| Formula | Symmetry | System | Method | Remark | Result |
|---|---|---|---|---|---|
| gaseous Fe(acac)3 | - | name: tris(acetylacetonato)iron | ωB97M-V//ωB97X-D3(BJ) | - | ground-state multiplicity 6 |
| β2(2×4) reconstruction of otherwise bare GaAs(001) | - | reaction C2H5* + H* → C2H6(g) (recombinative desorption) at a threefold atom at the trench's edge and the dimer atom that it bears (Ga-C2H5 and As-H), periodic surface cell, 2.55 nm² | ωB97M-V//r²SCAN+rVV10 | not checked against measurements; the surface rearranged as it relaxed | ΔE_rxn (separated products) 0.20 eV; reaction energy to the adsorbed products, before desorption -0.17 eV; E_des (product) 0.37 eV |
| α-cristobalite SiO2(101) with 4.9 single silanols per nm² | - | reaction O-Mn(C5H5)* + H2 → O-MnH* + CpH (co-reactant's ligand exchange; following O-H* + MnCp2 → O-Mn(C5H5)* + CpH; the grafted Mn is bonded to one O and one OH of the surface), 1.63 nm² cell | r²SCAN+rVV10 | a second program differs on some of this step's energies; the reference surface isn't in its lowest form; the reference surface relaxed to a lower form | Mn-H internuclear distance across the new bond in the optimized product structure 1.68 Å |
| hexagonal La2O3 | P-3m1 | Zn on La's site, charge +1, spin 1, about Cs symmetry, nucleus: Zn with 4 O at 2.00 to 2.09 Å, part of the defect, 3.34 Å from the atom with the most spin | r²SCAN on HSE06 geometries | a lower, rearranged state exists | zinc-67 nuclear quadrupole coupling constant (NQCC) 21.4 MHz; net unpaired spin inside the atomic Voronoi polyhedron -0.006 electrons |
| Pca2₁ HfO2 with 3.12% Y on cation sites and 1.56% F on anion sites | - | cell and ions relaxed to zero stress, single Hf31YO63F SQS cell, single-domain state, 1 along the long axis, 3 along P measured from the fluorite phase | r²SCAN | not checked against measurements | stiffness tensor element c11 381 GPa; stiffness tensor element c22 411 GPa; stiffness tensor element c33 404 GPa; stiffness tensor element c23 133 GPa; stiffness tensor element c13 110 GPa; stiffness tensor element c12 146 GPa |
| SiHCl3* dissociation to SiHCl2* + Cl* over I-precovered (5.9 nm⁻²), Si-terminated C54-TiSi2(111) | - | cell cross-section 1.36 nm^2 | RPBE//rev-vdW-DF2 | the layer has a lower arrangement that the search missed; the surface itself rearranges; only an estimate, as no saddle converged; it binds differently on the clean surface | TS energy shift, covered minus clean surface, gas-referenced 1.87 eV |
| β-Si3N4 | P63/m | C on Si's site next to Ti on Si's site, charge -2 | r²SCAN | such values missed their lab check; the ground state's spin is unsure | ΔEB(N 1s) w.r.t. perfect bulk (initial-state approx., 1 atom, 1.3 Å from defect center) -1.01 eV; ΔEB(N 1s) w.r.t. perfect bulk (initial-state approx., 1 atom, 2.1 Å from defect center) -0.62 eV; ΔEB(N 1s) w.r.t. perfect bulk (initial-state approx., 1 atom, 2.2 Å from defect center) -1.84 eV; ΔEB(Si 2p) w.r.t. perfect bulk (initial-state approx., 1 atom, 2.4 Å from defect center) -1.39 eV; ΔEB(N 1s) w.r.t. perfect bulk (initial-state approx., 1 atom, 2.4 Å from defect center) -0.31 eV; ΔEB(N 1s) w.r.t. perfect bulk (initial-state approx., 1 atom, 2.6 Å from defect center) -0.49 eV |
| bare NiSi(010), in the setting Pnma, whose b is the shortest axis | - | recoil ejection of Si from the surface, kick along the outward normal to the Si atom, which has 4 Si-Ni and 1 Si-Si bonds to the surface and lies 0.01 Å below the highest atom, 1.13 nm² cell at 0 K | r²SCAN+rVV10 on r²SCAN geometries | not checked against measurements | unrelaxed binding energy of Si (cost of removal as a neutral atom, all atoms fixed) 6.41 eV |
| amorphous ternary oxide containing indium and gallium in a mole ratio of 1 to 1 | - | O atom (bonded to 1 In and 3 Ga at 1.94 to 2.18 Å), pristine, quenched model 6 | LAK on r²SCAN geometries | such values missed their lab check; a learned potential made the glass | ¹⁷O QCC (C_Q) 2.14 MHz |
| cadmium-doped AlSb (F-43m) with a dopant concentration of 5.4×10²⁰ atoms/cm³ (3.12% of the aluminum replaced) | - | periodically arranged neutral impurities, cell dimensions from r2SCAN+rVV10 for the undoped crystal, no spin-orbit interaction | TASK on r²SCAN geometries | not checked against measurements | calculated host Eg without dopants 2.083 eV |
| HfHCl3 + AlH3 → HfH2Cl2 + AlH2Cl (gas-phase ligand exchange) | - | - | collision-limit rate theory on ωB97M-V//ωB97X-D3(BJ) | not checked against measurements; no saddle was found, and the real rate may be far lower; the pair may be trapped as a complex | log10 of an upper bound on the fraction of collisions that lead to reaction at 100 °C in the high-pressure limit -5.4; log10 of an upper bound on the fraction of collisions that lead to reaction at 200 °C in the high-pressure limit -4.0; log10 of an upper bound on the fraction of collisions that lead to reaction at 300 °C in the high-pressure limit -3.1; log10 of an upper bound on the fraction of collisions that lead to reaction at 400 °C in the high-pressure limit -2.5 |
| ferroelectric LiTaO3 | - | substitutional Se impurity at the O site (Se(O)) | G0W0 from r²SCAN + r²SCAN relaxation energies | the host's gap is unsure; not converged with the cell's size; not checked against measurements | ε(4+/2+) − Ev 2.42 eV; ε(2+/0) − Ev 3.06 eV |
| Ta on W's site in free-standing monolayer WS2 (2H) under 4% biaxial tension | - | - | HSE06 | such sites, shapes and spins missed their lab check | M_tot (spin only, q = -1) 0.0 μB; minimum Ta–S distance for defect charge -1 2.47 Å; Bader (QTAIM) charge of the Ta atom, q = -1 1.90 e |
| clean Mo(110) surface | - | band of the wag of CH2 bonded to C and two Mo (mixed with the wag of CH2 bonded to C and three Mo; one mode per cell) at the reacting site after the step Et* → CH2=CH2* + H* (earlier: Et is adsorbed alone), supercell cross-section 1.1 nm² | r²SCAN+rVV10 | such values missed their lab check in r2SCAN+rVV10; the product may have lower forms | harmonic frequency ω 1038 cm-1; harmonic frequency with H replaced by D 734 cm-1 |
| the aqueous oxidation of the Si-Si bond of Si(OH)3-Si(GeH3)3 (a cluster model of SiGe) by H2O2 | - | 3 further explicit waters, etchant at 1 mol/L, multistep oxidation | PBE0-D3(BJ)/SMD//B3LYP-D4 | this method missed its lab check; in ωB97M-V/SMD it lies below a neighboring minimum, so is no barrier from that side | Gibbs free energy difference ΔG at 25 °C of transition state 1 (Si-O formation accompanied by H transfer) with respect to the sum of the isolated reactants 65.4 kJ/mol |
| Si-doped layered hexagonal Zn0.67Mg0.33O with charge-compensating cation vacancies (Si on 2.08%, vacancies on 2.08% of cation sites), layers held flat | - | 0 GPa, Zn30Mg16SiO48 quasirandom supercell, single configuration | r²SCAN+rVV10 | - | unit-cell volume per cation site 22.11 Å3; axial ratio c/a 1.253 |
| 4H-SiC | P63mc | Be on Si's site next to Sc on Si's site, 4H polytype, charge 0, spin 1/2, on the quasi-cubic site of Si and the quasi-cubic site of Si, about C1 symmetry, nucleus: Si with 4 C at 1.85 to 1.90 Å, 4.01 Å from the atom with the most spin, mean of 2 alike | r²SCAN on HSE06 geometries | the isotropic part lacks core polarization | isotropic part of the ²⁹Si hyperfine tensor -14.0 MHz; ²⁹Si anisotropic HFCC A_aniso (A∥ = A_iso + 2A_aniso) -1.54 MHz |
| polar o-phase (Pca21) ZrO2 (001) film with 6 layers of metal ions and vacuum on both sides | - | polar c axis, NH2⁻ groups added to the positive face and H⁺ ions to the negative face, 1 of each per 27 Å² surface cell | r²SCAN on r²SCAN+rVV10 geometries | not checked against measurements; rough, as the bare film leaves this phase | formation energy per pair of surface charges from the clean film and NH3 (negative when energetically favoured) -0.066 eV |
| tetragonal SrTiO3 | I4/mcm | Co on Ti's site, charge -1, spin 2, about C1 symmetry, nucleus: Co with 6 O at 1.85 to 2.03 Å, part of the defect and with the most spin | DD-PBE0 on HSE06 geometries | the ground state is unsure; some of the distortion may be the host's own | net unpaired spin inside the atomic Voronoi polyhedron 3.119 electrons |
| hydroxyl-covered monoclinic HfO2(001) with a bridging OH density of 7.6 × 10¹⁴ cm⁻² | - | surface O atom (bonded to 2 Hf; accepting an H bond from N; 0.6 Å below the adsorbate-free surface's top heavy atom) beside reacted Zr(NMe2)4 (turned into C8H26N4Zr (with H2 from the slab, on O)), adsorption density 0.95 nm⁻² | r²SCAN on r²SCAN+rVV10 geometries | other products may be lower | Bader effective charge of oxygen in the ground state -1.30 e; Bader charge of O with the core hole (hole charge included) -0.78 e |
| the gas-phase protolysis Ir(acac)(CO)2 + CH3SH → Ir(CH3S)(CO)2 + Hacac | - | Hacac: acetylacetone (enol), acac: acetylacetonate | PBE0-D3(BJ)//ωB97X-D3(BJ) | the same calculation in ωB97M-V missed its lab check on activation energies; the saddle lies below the separated products; part of the path wasn't followed, so the barrier may be higher | activation enthalpy ΔH‡ at 298 K for the singlet pathway from isolated reactants 12.9 kJ/mol |
| argutite (GeO2) | - | interstitial B atom (B(i)), charge state +3, free-carrier scattering neglected, defect concentration 1 × 10²⁰ cm⁻³, directionally averaged | r²SCAN + T-matrix and Boltzmann transport | this method missed its lab check on dopants that give free carriers; the defect's scattering is probably a little low | κL at 200 K 55.7 W/mK; κL at 400 K 28.1 W/mK; κL at 600 K 19.2 W/mK |
| bare Nb(110) surface | - | ordered monolayer of the phosphonic acid C6H7O3P (R-PO(OH)2 → RPO3H* + ½ H2, R = phenyl), molecular coverage 5.21 nm⁻², 2 per periodic cell | rev-vdW-DF2 | this kind of calculation missed its lab check; such tilts were far too large; a packing that reacted further is lower, so the layer may not last | average tilt of the tails away from the perpendicular to the surface 17.5 deg |
| F-doped amorphous In-Zn-O (one F_O, In:Zn = 1:3) | - | O site whose first coordination shell was Zn at 1.93, 1.96 and 2.19 Å plus In at 2.17 Å | HISS | a learned potential made the glass; not checked against measurements; one site in one model | Fermi level, counted upwards from the conduction band minimum, at which the ion takes two electrons and parts into a neutral O vacancy and a distant ion (charge +1) 0.76 eV |